DFT results

r2SCAN+rVV10 predicts that Sn₂₄Ge₇VTe₃₂ (space group R3m) (remark: the magnetic order is undecided) has a total magnetic moment per atom of 0.05 Bohr magnetons per atom. r2SCAN+rVV10 predicts that CaNi₄Sn₂ (space group I4/mcm) has a total magnetic moment per atom of 0.00 Bohr magnetons per atom. r2SCAN+rVV10 gives beta-SrNH a total magnetic moment per atom of 0.00 Bohr magnetons per atom. r2SCAN+rVV10 gives ScAsTe (space group P4/nmm) a total magnetic moment per atom of 0.00 Bohr magnetons per atom. DFT (r2SCAN) predicts that RuIr₈ (space group I4/mmm) has a total magnetic moment per atom of 0.00 Bohr magnetons per atom. r2SCAN+U predicts that α-AgVO₃ has a total magnetic moment per atom of 0.00 Bohr magnetons per atom. DFT (r2SCAN) predicts that Y₃₁RuAg₃₂ (space group Im-3m) has a total magnetic moment per atom of 0.00 Bohr magnetons per atom. r2SCANh gives HfCu₆Si₂ (space group P4/mmm) a total magnetic moment per atom of 0.00 Bohr magnetons per atom. r2SCAN+rVV10 predicts that Ag₂MgSiTe₄ (space group I-42m) has a total magnetic moment per atom of 0.00 Bohr magnetons per atom. DFT (r2SCAN) predicts that ThNiSn (space group F-43m) has a total magnetic moment per atom of 0.00 Bohr magnetons per atom. r2SCAN+rVV10 predicts that BaCa2Cl6 (space group P-31m) has a total magnetic moment per atom of 0.00 Bohr magnetons per atom. r2SCAN+rVV10 gives ordered Ta₀.₅Nb₁.₅Se (space group C2/m) a total magnetic moment per atom of 0.00 Bohr magnetons per atom.